Relaxed structures from a DFT study of interstitial H near the interface of SiO2 on 4H-SiC(1-100)

They can include metastable forms and reference structures, such as a clean host or a free molecule. Learned potentials proposed many of the starting structures, and made any amorphous part.

A periodic cell (C80H5O69Si112, charge +1), relaxed in r2SCAN:
266
Lattice="12.3112 0 0 0 10.0772 0 -0.1149 0.7693 25.09" pbc="T T T"
C 4.613 7.2 0.147
Si 7.63 5.167 0.175
Si 4.531 5.283 0.167
C 7.764 7.092 0.227
C 1.499 7.194 0.228
H 3.041 10.045 0.173
Si 1.489 5.302 0.308
Si 10.764 5.149 0.352
C 10.753 7.043 0.381
C 6.087 4.591 1.042
Si 6.112 2.702 1.139
Si 3.034 2.794 1.115
C 9.156 4.554 1.114
Si 3.058 7.775 1.13
Si 6.139 7.785 1.076
Si -0.006 2.663 1.156
Si 9.182 2.706 1.226
C -0.001 4.548 1.172
C 3.043 4.687 1.18
Si 9.241 7.775 1.217
Si 12.3 7.774 1.185
C 3.051 9.642 1.195
C 6.172 9.662 1.172
C 9.204 9.663 1.19
C 12.244 9.651 1.19
Si 1.508 0.207 2.046
Si 4.59 0.218 2.034
C 1.537 2.099 2.025
C 4.563 2.114 1.992
Si 7.671 0.203 2.107
Si 10.741 0.201 2.106
C 7.64 2.097 2.073
C 10.745 2.095 2.059
Si 6.116 5.225 2.88
Si 9.185 5.219 2.919
Si 3.051 5.261 2.947
C 6.154 7.126 2.854
C 9.208 7.118 2.947
C 12.292 7.114 2.938
C 3.059 7.15 2.913
Si 12.291 5.213 2.951
Si 1.519 2.719 3.817
Si 4.577 2.722 3.799
Si 7.657 2.717 3.839
Si 10.745 2.716 3.834
C 1.517 4.608 3.838
C 4.591 4.612 3.801
C 7.649 4.605 3.799
C 10.732 4.603 3.811
Si 7.667 7.748 3.822
Si 10.757 7.745 3.842
Si 1.519 7.76 3.828
Si 4.601 7.765 3.791
C 1.505 9.647 3.82
C 4.599 9.653 3.806
C 7.673 9.635 3.85
C 10.742 9.633 3.854
Si 3.05 0.197 4.706
Si 6.127 0.199 4.717
Si 9.21 0.194 4.742
Si 12.287 0.197 4.728
C 3.05 2.093 4.695
C 6.116 2.092 4.691
C 9.206 2.091 4.716
C 12.285 2.094 4.705
Si 1.509 5.238 5.619
Si 4.591 5.238 5.587
Si 7.662 5.237 5.592
Si 10.739 5.236 5.6
C 1.514 7.133 5.605
C 4.601 7.135 5.57
C 7.67 7.129 5.589
C 10.748 7.127 5.606
Si 3.045 2.717 6.475
Si 6.125 2.716 6.466
Si 9.211 2.717 6.498
Si 12.278 2.719 6.487
C 3.055 4.608 6.493
C 6.122 4.603 6.464
C 9.206 4.606 6.481
C 12.27 4.608 6.495
Si -0.028 7.755 6.506
Si 3.06 7.754 6.487
Si 6.135 7.757 6.479
Si 9.21 7.755 6.496
C -0.029 9.642 6.498
C 3.049 9.643 6.48
C 6.133 9.644 6.482
C 9.215 9.643 6.505
C 4.589 2.089 7.329
C 1.498 2.092 7.357
C 7.665 2.092 7.355
C 10.752 2.1 7.397
Si 1.508 10.275 7.381
Si 4.59 10.272 7.362
Si 7.673 10.275 7.379
Si 10.753 10.278 7.402
Si 6.123 5.236 8.239
C 6.144 7.128 8.244
Si 3.055 5.234 8.286
Si 9.209 5.24 8.268
Si 12.263 5.238 8.286
C -0.037 7.131 8.287
C 3.062 7.129 8.269
C 9.212 7.133 8.268
Si 1.488 2.71 9.133
Si 4.593 2.716 9.087
Si 7.664 2.719 9.129
C 7.656 4.607 9.099
Si 4.622 7.743 9.147
C 4.596 9.627 9.125
C 7.681 9.645 9.148
Si 10.752 2.726 9.193
C 1.49 4.6 9.151
C 4.608 4.605 9.169
C 10.728 4.617 9.212
Si 1.514 7.755 9.158
Si 7.676 7.76 9.156
Si 10.732 7.761 9.189
C 1.502 9.642 9.158
C 10.757 9.649 9.178
C 3.052 2.059 9.917
C 6.11 2.082 9.963
C 9.197 2.091 10.025
Si 3.061 10.239 10.015
Si 6.129 10.275 10.002
C -0.014 2.11 10.112
Si -0.023 10.284 10.09
Si 9.217 10.285 10.054
Si 1.484 5.247 10.923
Si 7.647 5.246 10.85
C 1.519 7.138 10.934
C 4.663 7.124 10.931
C 7.681 7.144 10.938
Si 4.648 5.231 10.987
Si 10.719 5.27 11.024
C 10.713 7.162 10.996
Si 3.036 2.711 11.618
Si 6.067 2.687 11.72
C 3.034 4.599 11.749
Si 9.21 2.697 11.801
C 9.122 4.573 11.779
Si 3.11 7.708 11.781
Si -0.029 7.777 11.814
Si 6.173 7.812 11.834
C 3.074 9.579 11.798
C 6.138 9.685 11.767
C 9.221 9.705 11.843
Si -0.015 2.767 11.934
C 6.207 4.561 11.861
C -0.045 4.662 11.931
Si 9.176 7.828 11.88
C -0.02 9.639 11.886
C 4.515 2.1 12.595
C 7.603 2.126 12.637
C 1.611 2.06 12.654
C 10.735 2.1 12.722
Si 1.567 10.233 12.693
Si 4.591 10.286 12.659
Si 7.648 10.338 12.681
Si 10.761 10.304 12.797
O 8.697 4.955 13.151
O 3.28 6.937 13.236
O 12.242 7.12 13.317
Si 7.154 4.459 13.527
Si 2.989 5.344 13.459
O 6.379 7.499 13.462
O 8.973 7.569 13.512
Si 0.081 5.521 13.617
H 10.665 2.491 13.747
O 7.307 2.846 13.89
O 2.122 2.532 13.955
Si 3.766 2.783 14.13
H 4.625 9.828 14.063
O 1.56 5.256 14.201
O 1.717 9.725 14.224
O 7.607 9.724 14.195
O 4.005 4.411 14.331
Si 7.651 8.094 14.336
O 10.818 9.84 14.37
O 11.371 5.108 14.798
O 6.651 5.135 14.871
O 4.202 2.082 15.494
O 2.784 7.75 15.747
Si 1.752 9.008 15.667
O 7.642 7.81 15.931
Si 11.18 9.42 15.896
O 0.228 8.529 15.969
O 11.014 3.109 16.442
Si 11.327 4.697 16.359
Si 6.103 5.172 16.386
O 5.072 6.423 16.458
O 9.946 8.682 16.606
O 11.502 0.622 16.817
Si 3.983 7.538 16.83
O 2.271 10.11 16.753
Si 4.193 2.849 16.919
O 5.482 3.795 16.966
O 2.949 3.872 17.082
O 0.441 4.946 17.129
O 10.117 5.465 17.091
O 4.618 9.039 17.101
Si 8.496 8.354 17.232
O 7.409 5.281 17.287
Si 11.69 2.051 17.461
O 0.928 2.438 17.718
Si 3.579 10.166 17.719
Si 1.527 3.943 17.822
O 4.164 1.587 17.943
Si 8.793 5.549 18.014
O 7.758 9.642 17.953
O 3.255 7.111 18.223
O 8.67 7.158 18.354
O 11.017 2.18 18.924
O 8.894 4.389 19.169
O 3.178 9.609 19.195
O 1.804 4.359 19.361
Si 8.015 10.22 19.472
Si 3.33 8.032 19.552
O 9.593 9.815 19.594
O 7.886 1.797 19.77
O 4.809 7.796 20.162
Si 8.561 3.253 20.303
O 11.705 8.173 20.32
Si 11.28 2.191 20.519
O 2.097 7.618 20.488
O 7.032 9.333 20.48
Si 10.701 9.406 20.684
Si 1.207 4.359 20.858
O 11.55 0.665 21.022
O 0.195 3.107 21.017
Si 6.112 8.087 21.049
O 9.896 2.793 21.107
O 0.384 5.754 21.061
Si 0.617 7.357 21.059
O 6.948 6.697 21.225
O 7.767 4.171 21.436
O 2.44 4.163 21.929
O 9.705 8.99 21.907
Si 7.777 5.638 22.134
O 9.237 6.41 22.35
O 5.539 8.368 22.541
O 0.592 7.922 22.567
Si 9.479 7.865 22.983
O 2.941 8.955 23.093
Si 2.746 4.52 23.475
Si 1.408 8.799 23.633
Si 4.471 8.926 23.604
O 4.099 5.432 23.744
O 7.303 5.512 23.693
H 7.772 9.31 23.727
O 0.78 10.317 23.68
O 4.966 10.498 23.738
O 7.99 8.314 23.835
O 7.658 0.761 23.885
O 10.5 0.878 23.893
O 1.462 5.435 23.897
H 10.709 5.521 24.025
O 10.632 8.151 24.054
Si 6.147 1.115 24.583
Si 12.002 1.052 24.564
Si 9.099 1.213 24.631
O 2.869 3.274 24.555
O 6.02 2.725 24.737
O -0.093 2.672 24.759
O 9.021 2.824 24.804

A periodic cell (C80H5O69Si112, charge -1), relaxed in r2SCAN:
266
Lattice="12.3112 0 0 0 10.0772 0 -0.1149 0.7693 25.09" pbc="T T T"
Si 4.503 5.301 0.199
Si 7.59 5.279 0.205
C 1.438 7.199 0.219
C 4.568 7.203 0.19
H 3.004 10.045 0.184
Si 1.438 5.309 0.305
C 10.665 7.05 0.336
Si 10.693 5.161 0.352
C 7.617 7.089 0.361
Si 6.059 2.716 1.141
Si 2.99 2.803 1.125
C 6.04 4.591 1.054
C 9.112 4.567 1.144
Si 3.012 7.777 1.127
Si 6.131 7.762 1.125
Si 9.142 2.727 1.225
Si 12.249 2.669 1.159
C 12.26 4.557 1.172
C 2.99 4.695 1.189
Si 9.1 7.754 1.151
Si 12.213 7.771 1.158
C 3.002 9.646 1.209
C 6.119 9.665 1.2
C 9.152 9.669 1.195
C 12.189 9.653 1.194
Si 1.454 0.21 2.041
Si 4.553 0.22 2.038
C 1.486 2.105 2.032
C 4.509 2.121 2.014
Si 7.626 0.208 2.099
Si 10.676 0.2 2.099
C 7.595 2.107 2.075
C 10.702 2.1 2.079
Si 6.068 5.247 2.881
Si 9.141 5.246 2.914
Si 12.24 5.222 2.945
C 6.064 7.141 2.936
C 12.238 7.122 2.934
C 3.003 7.159 2.928
Si 3.003 5.271 2.951
C 9.174 7.138 2.956
Si 1.472 2.727 3.817
Si 4.529 2.731 3.802
Si 7.613 2.731 3.829
Si 10.702 2.726 3.835
C 1.469 4.616 3.848
C 4.541 4.618 3.816
C 7.606 4.618 3.81
C 10.69 4.613 3.825
Si 1.464 7.766 3.82
Si 4.545 7.772 3.817
Si 7.621 7.751 3.818
Si 10.7 7.752 3.833
C 1.457 9.655 3.829
C 4.546 9.662 3.827
C 7.629 9.645 3.863
C 10.699 9.642 3.864
Si 3.003 0.205 4.707
Si 6.084 0.206 4.714
Si 9.165 0.201 4.739
Si 12.239 0.205 4.726
C 3 2.101 4.71
C 6.072 2.102 4.699
C 9.162 2.101 4.726
C 12.242 2.102 4.719
Si 1.466 5.246 5.619
Si 4.548 5.247 5.59
Si 7.622 5.248 5.588
Si 10.701 5.246 5.598
C 1.47 7.141 5.615
C 4.546 7.143 5.606
C 7.632 7.139 5.608
C 10.712 7.137 5.62
Si 3.003 2.725 6.477
Si 6.087 2.724 6.462
Si 9.172 2.726 6.494
Si 12.239 2.727 6.489
C 3.013 4.615 6.506
C 6.083 4.612 6.474
C 9.169 4.615 6.491
C 12.232 4.616 6.508
Si 3.014 7.761 6.498
Si 6.095 7.763 6.482
Si 9.173 7.762 6.497
Si 12.242 7.762 6.508
C 3.005 9.651 6.494
C 6.094 9.652 6.494
C 9.178 9.651 6.516
C 12.244 9.65 6.509
C 4.55 2.097 7.337
C 1.458 2.099 7.371
C 7.628 2.099 7.362
C 10.714 2.108 7.408
Si 1.468 10.282 7.385
Si 4.552 10.278 7.362
Si 7.636 10.282 7.379
Si 10.716 10.285 7.404
Si 6.09 5.243 8.239
Si 3.02 5.242 8.289
Si 9.177 5.247 8.267
Si 12.231 5.245 8.287
C 3.026 7.136 8.289
C 6.113 7.136 8.259
C 9.182 7.141 8.281
C 12.243 7.138 8.3
Si 1.454 2.717 9.137
Si 4.561 2.723 9.087
Si 7.633 2.725 9.127
C 7.625 4.613 9.106
C 4.565 9.634 9.135
Si 10.721 2.732 9.194
C 1.458 4.607 9.163
C 4.577 4.612 9.178
C 10.698 4.624 9.221
Si 1.481 7.762 9.166
Si 4.591 7.75 9.154
Si 7.646 7.766 9.162
Si 10.702 7.767 9.194
C 1.469 9.649 9.17
C 7.651 9.651 9.158
C 10.728 9.657 9.191
C 3.02 2.066 9.925
C 6.08 2.087 9.967
C 9.166 2.096 10.031
Si 3.03 10.245 10.019
Si 6.1 10.28 10.005
C -0.045 2.118 10.126
Si 9.189 10.29 10.059
Si 12.261 10.291 10.1
Si 1.458 5.254 10.927
Si 7.625 5.252 10.851
C 1.493 7.145 10.947
C 4.641 7.13 10.946
Si 4.623 5.237 10.989
Si 10.696 5.275 11.025
C 7.658 7.15 10.951
C 10.69 7.169 11.008
Si 3.01 2.716 11.621
Si 6.045 2.693 11.717
Si 9.186 2.7 11.8
C 3.009 4.606 11.756
C 9.102 4.577 11.777
Si 3.086 7.715 11.788
Si -0.052 7.785 11.823
Si 6.153 7.817 11.848
C 3.051 9.586 11.806
C 6.116 9.69 11.776
Si -0.038 2.773 11.945
C 6.186 4.566 11.868
C 12.243 4.669 11.942
Si 9.155 7.833 11.888
C -0.038 9.647 11.904
C 9.201 9.711 11.856
C 4.494 2.106 12.59
C 7.581 2.13 12.639
C 1.592 2.065 12.672
C 10.709 2.106 12.732
Si 1.554 10.236 12.714
Si 4.57 10.293 12.661
Si 7.627 10.342 12.688
Si 10.744 10.31 12.813
O 8.686 4.956 13.151
O 3.255 6.946 13.247
O 12.226 7.13 13.327
Si 7.144 4.462 13.526
Si 2.972 5.351 13.462
O 6.368 7.513 13.481
O 8.96 7.577 13.523
Si 0.065 5.531 13.623
H 10.635 2.499 13.756
O 7.29 2.85 13.893
O 2.115 2.54 13.971
Si 3.762 2.792 14.126
H 4.607 9.841 14.067
O 1.545 5.26 14.207
O 1.744 9.73 14.246
O 7.593 9.734 14.206
O 4 4.421 14.323
Si 7.645 8.103 14.357
O 10.832 9.857 14.391
O 11.364 5.133 14.813
O 6.673 5.143 14.875
O 4.244 2.087 15.472
Si 1.791 9.009 15.693
O 2.815 7.743 15.787
Si 11.209 9.409 15.91
O 7.664 7.821 15.951
O 0.265 8.533 15.972
O 11.082 3.076 16.372
Si 11.354 4.676 16.363
Si 6.146 5.182 16.397
O 5.124 6.439 16.436
O 9.997 8.616 16.587
Si 4.05 7.557 16.841
O 2.31 10.103 16.786
O 11.504 0.599 16.859
Si 4.229 2.856 16.898
O 5.512 3.806 16.959
O 2.976 3.872 17.012
O 4.674 9.071 17.049
O 0.471 4.923 17.128
O 10.145 5.399 17.127
O 7.454 5.27 17.291
Si 8.553 8.327 17.254
Si 11.733 2.052 17.444
O 0.983 2.414 17.671
Si 3.641 10.17 17.729
Si 1.576 3.922 17.798
O 4.198 1.606 17.926
O 7.886 9.629 17.991
Si 8.826 5.512 18.06
O 3.408 7.135 18.268
O 8.728 7.127 18.363
O 11.072 2.292 18.891
O 8.909 4.362 19.207
O 3.318 9.609 19.213
O 1.921 4.317 19.321
O 9.812 9.834 19.547
Si 8.207 10.183 19.523
Si 3.606 8.049 19.603
O 8.015 1.755 19.79
O -0.05 8.377 19.962
O 5.127 7.888 20.069
Si 8.622 3.218 20.364
Si 11.374 2.25 20.489
O 7.268 9.296 20.531
Si 11.076 9.401 20.475
O 2.473 7.577 20.633
Si 1.301 4.428 20.813
O 11.771 0.733 20.897
O 0.548 5.866 20.901
O 0.239 3.226 20.979
Si 0.894 7.453 20.951
O 9.989 2.777 21.124
O 7.003 6.585 21.239
Si 6.336 8.071 21.16
O 7.809 4.086 21.491
O 10.381 8.595 21.632
O 2.486 4.21 21.923
Si 7.883 5.582 22.18
O 9.391 6.239 22.238
O 0.671 7.979 22.456
O 5.483 8.306 22.525
Si 9.601 7.793 22.743
O 8.135 8.427 22.924
O 2.938 9 23.154
Si 2.735 4.545 23.49
Si 1.392 8.817 23.625
Si 4.486 8.909 23.631
O 7.391 5.495 23.73
O 0.732 10.324 23.684
O 4.966 10.478 23.742
O 4.077 5.452 23.77
O 7.611 0.897 23.894
O 10.45 0.861 23.881
O 1.43 5.44 23.89
H 7.752 8.302 23.88
H 10.65 5.47 24.049
O 10.59 8.101 24.005
Si 11.937 1.046 24.564
Si 6.139 1.11 24.592
Si 9.036 1.21 24.619
O 2.827 3.289 24.562
O 5.916 2.724 24.764
O 12.17 2.667 24.769
O 9.055 2.836 24.82

A periodic cell (C80H5O69Si112, net moment 1 μB), relaxed in r2SCAN:
266
Lattice="12.3112 0 0 0 10.0772 0 -0.1149 0.7693 25.09" pbc="T T T"
Si 7.596 5.196 0.212
Si 4.498 5.294 0.194
C 1.442 7.195 0.213
C 4.569 7.204 0.177
H 3.002 10.047 0.182
Si 1.443 5.305 0.302
C 10.689 7.041 0.341
Si 10.705 5.15 0.357
C 7.619 7.044 0.492
Si 2.989 2.801 1.121
C 6.041 4.583 1.058
C 9.118 4.556 1.148
Si 3.006 7.777 1.125
Si 6.057 2.704 1.151
Si 9.147 2.71 1.231
Si 12.256 2.664 1.157
C 12.265 4.551 1.173
C 2.995 4.693 1.189
Si 6.068 7.792 1.155
Si 9.167 7.785 1.178
Si 12.234 7.769 1.17
C 3.002 9.645 1.205
C 12.193 9.649 1.191
C 6.116 9.672 1.196
C 9.156 9.674 1.191
Si 1.457 0.208 2.044
Si 4.543 0.223 2.044
C 1.49 2.102 2.031
C 4.508 2.119 2.016
Si 7.626 0.206 2.106
Si 10.689 0.202 2.103
C 7.597 2.101 2.077
C 10.707 2.097 2.078
Si 6.07 5.232 2.893
Si 9.146 5.231 2.926
Si 12.247 5.217 2.95
C 6.075 7.132 2.931
C 12.247 7.118 2.938
C 3.008 7.156 2.923
Si 3.005 5.267 2.953
C 9.175 7.13 2.95
Si 1.475 2.723 3.82
Si 4.53 2.726 3.809
Si 7.616 2.724 3.838
Si 10.706 2.721 3.841
C 1.473 4.612 3.848
C 4.544 4.615 3.816
C 7.609 4.613 3.812
C 10.694 4.608 3.824
Si 1.47 7.764 3.827
Si 4.541 7.771 3.822
Si 7.627 7.752 3.829
Si 10.714 7.751 3.84
C 1.46 9.652 3.828
C 4.549 9.66 3.825
C 7.632 9.64 3.861
C 10.701 9.639 3.861
Si 3.004 0.203 4.713
Si 6.085 0.204 4.721
Si 9.169 0.199 4.745
Si 12.243 0.202 4.731
C 3.003 2.098 4.71
C 6.075 2.098 4.7
C 9.165 2.097 4.726
C 12.245 2.099 4.718
Si 1.47 5.243 5.623
Si 4.551 5.243 5.596
Si 7.625 5.243 5.597
Si 10.705 5.242 5.604
C 1.475 7.138 5.614
C 4.552 7.14 5.6
C 7.636 7.135 5.605
C 10.713 7.133 5.615
Si 3.005 2.722 6.483
Si 6.089 2.721 6.469
Si 9.176 2.722 6.501
Si 12.242 2.724 6.493
C 3.016 4.612 6.506
C 6.086 4.609 6.474
C 9.172 4.612 6.491
C 12.235 4.613 6.507
Si 3.017 7.759 6.502
Si 6.098 7.761 6.487
Si 9.176 7.76 6.503
Si 12.246 7.76 6.511
C 3.009 9.648 6.493
C 6.097 9.649 6.493
C 9.18 9.648 6.515
C 12.246 9.648 6.508
C 4.553 2.094 7.338
C 1.461 2.097 7.37
C 7.63 2.096 7.363
C 10.717 2.105 7.407
Si 1.471 10.28 7.389
Si 4.554 10.276 7.367
Si 7.639 10.28 7.384
Si 10.719 10.283 7.409
Si 6.093 5.24 8.245
Si 3.023 5.239 8.294
Si 9.18 5.245 8.273
Si 12.233 5.243 8.291
C 3.029 7.134 8.286
C 6.115 7.133 8.257
C 9.184 7.138 8.28
C 12.244 7.136 8.298
Si 1.456 2.715 9.141
Si 4.563 2.72 9.092
Si 7.635 2.723 9.132
C 7.628 4.611 9.107
C 4.567 9.632 9.135
Si 10.723 2.73 9.198
C 1.46 4.605 9.162
C 4.579 4.61 9.178
C 10.7 4.622 9.22
Si 4.593 7.748 9.157
Si 1.484 7.76 9.168
Si 7.648 7.764 9.165
Si 10.704 7.765 9.197
C 1.471 9.647 9.169
C 7.653 9.649 9.158
C 10.73 9.655 9.19
C 3.022 2.064 9.925
C 6.082 2.086 9.968
C 9.168 2.094 10.032
Si 3.032 10.243 10.022
Si 6.102 10.279 10.008
C -0.043 2.116 10.126
Si 9.191 10.289 10.063
Si 12.262 10.29 10.102
Si 1.46 5.253 10.93
Si 7.626 5.251 10.854
C 1.495 7.144 10.944
C 4.642 7.129 10.944
Si 4.625 5.235 10.993
Si 10.698 5.274 11.028
C 7.659 7.149 10.951
C 10.691 7.168 11.007
Si 3.012 2.715 11.623
Si 6.046 2.691 11.721
Si 9.188 2.7 11.803
C 3.011 4.604 11.756
C 9.103 4.575 11.778
Si 3.087 7.714 11.789
Si -0.05 7.785 11.822
Si 6.153 7.815 11.849
C 3.052 9.584 11.806
C 6.117 9.689 11.776
Si -0.037 2.772 11.948
C 6.188 4.565 11.868
C 12.245 4.669 11.941
Si 9.156 7.832 11.89
C -0.038 9.646 11.902
C 9.202 9.709 11.856
C 4.495 2.104 12.591
C 7.582 2.129 12.64
C 1.593 2.065 12.671
C 10.711 2.106 12.732
Si 1.553 10.236 12.712
Si 4.571 10.291 12.663
Si 7.628 10.341 12.69
Si 10.745 10.31 12.813
O 8.687 4.956 13.151
O 3.257 6.944 13.245
O 12.231 7.131 13.326
Si 7.146 4.461 13.529
Si 2.973 5.349 13.464
O 6.367 7.509 13.48
O 8.96 7.575 13.524
Si 0.067 5.533 13.624
H 10.637 2.498 13.756
O 7.29 2.849 13.894
O 2.116 2.538 13.969
Si 3.763 2.79 14.128
H 4.606 9.837 14.068
O 1.545 5.258 14.207
O 1.735 9.729 14.242
O 7.592 9.732 14.207
O 4.002 4.419 14.324
Si 7.643 8.101 14.357
O 10.828 9.857 14.391
O 11.36 5.14 14.809
O 6.675 5.142 14.877
O 4.242 2.083 15.473
Si 1.78 9.009 15.688
O 2.806 7.744 15.778
Si 11.201 9.413 15.911
O 7.656 7.821 15.952
O 0.255 8.533 15.974
O 11.078 3.082 16.365
Si 11.349 4.681 16.358
Si 6.138 5.181 16.396
O 5.116 6.438 16.433
O 9.985 8.63 16.593
Si 4.04 7.556 16.83
O 2.3 10.105 16.779
O 11.499 0.602 16.861
Si 4.224 2.855 16.897
O 5.506 3.806 16.962
O 2.97 3.87 17.009
O 0.464 4.929 17.126
O 10.138 5.403 17.123
O 4.663 9.068 17.054
O 7.441 5.274 17.299
Si 8.541 8.332 17.253
Si 11.725 2.058 17.438
O 0.973 2.42 17.681
Si 3.629 10.172 17.721
Si 1.57 3.927 17.792
O 4.19 1.605 17.928
O 7.862 9.629 17.997
Si 8.82 5.52 18.052
O 3.39 7.128 18.255
O 8.72 7.134 18.366
O 11.053 2.3 18.884
O 8.904 4.375 19.211
O 3.294 9.609 19.206
O 1.916 4.33 19.316
O 9.791 9.837 19.547
Si 8.19 10.193 19.517
Si 3.565 8.048 19.582
O 8.002 1.764 19.798
O -0.092 8.357 19.966
O 5.082 7.881 20.081
Si 8.624 3.227 20.357
Si 11.369 2.255 20.476
O 7.253 9.308 20.545
Si 11.06 9.412 20.465
O 2.442 7.572 20.618
Si 1.295 4.424 20.804
O 11.768 0.736 20.881
O 0.527 5.855 20.912
Si 0.867 7.441 20.943
O 0.239 3.219 20.976
O 9.986 2.781 21.124
Si 6.301 8.087 21.125
O 7.028 6.634 21.246
O 7.822 4.11 21.496
O 10.354 8.652 21.654
O 2.484 4.21 21.917
Si 7.897 5.605 22.16
O 9.402 6.266 22.257
O 0.657 7.975 22.45
O 5.53 8.324 22.547
Si 9.662 7.799 22.771
O 8.216 8.487 23.02
O 2.937 8.982 23.135
Si 2.734 4.54 23.48
Si 1.387 8.811 23.612
Si 4.478 8.917 23.615
O 7.392 5.551 23.718
O 0.738 10.321 23.68
O 4.951 10.487 23.743
O 4.079 5.45 23.767
H 7.714 8.31 23.834
O 7.602 0.888 23.904
O 10.45 0.855 23.882
O 1.433 5.439 23.889
O 10.67 8.089 24.015
H 10.644 5.466 24.051
Si 11.942 1.042 24.559
Si 6.127 1.122 24.586
Si 9.037 1.213 24.61
O 2.832 3.289 24.559
O 5.918 2.733 24.763
O 12.169 2.663 24.767
O 9.048 2.836 24.818
